Simulation summary

Formula & System & Method & Remark & Result \\
\hline
monoclinic hafnium dioxide & interstitial tantalum (Ta_i) diffusion, path: the lowest for long-range travel along one line, charge +2 & HSE06 & a rival form or path lies close; the supercell may bias an open shell's anisotropy; not checked against measurements & dE_m/dε for in-plane biaxial strain, (001) plane (ε > 0 in tension) -136 meV/%; strain sensitivity of the diffusion (migration) barrier, ∂Em/∂ε, uniaxial stress along [100], tension positive 13 meV/% \\
4H-silicon carbide & vacancy-mediated germanium diffusion on the silicon sublattice, path: the lowest for long-range travel, charge 0 & HSE06 & a rival form or path lies close; the pair may not be bound; the supercell may bias an open shell's anisotropy; not checked against measurements & dE_m/dε for in-plane biaxial strain, (001) plane (ε > 0 in tension) -229 meV/%; min. dE_m/dε over orientations (uniaxial stress ∥ [100], tensile ε > 0) -150 meV/%; max. dE_m/dε over orientations (uniaxial stress ∥ [100], tensile ε > 0) 8 meV/% \\